First-principles data

[DD-r2SCANH] θ-aluminum oxide (#12): theoretical electronic band gap = 8.45 eV; vs lab value: band gap = 7.4 eV (θ)
[SCAN] AgAlSiS4 (#82): theoretical electronic band gap = 3.33 eV
[HSE06] Mg3NbIr4 (P4/mmm): theoretical electronic band gap = 0.00 eV
[r2SCAN+rVV10+SOC] Pb3ZnSTeSe2 (#38): theoretical electronic band gap = 0.37 eV
[r2SCAN] Cu2CdSiS4 (#7): theoretical electronic band gap = 1.62 eV; vs lab value: Cu2CdSiS4 (orthorhombic, Pmn21): band gap = 2.45 eV
[HSE06] zinc silicate-II, at 6 GPa: theoretical electronic band gap = 4.97 eV; vs lab value: Zn2SiO4 (willemite, R-3) at ambient pressure: band gap = 5.4 eV
[HSE06] NaAlPH (#186): theoretical electronic band gap = 3.18 eV
[rSCAN] MnP-type NiSi (Pnma), +2% biaxial strain in the (100) plane, other dimensions held: theoretical electronic band gap = 0.00 eV; vs lab value: unstrained NiSi (Pnma): band gap = 0 eV (metallic, no gap)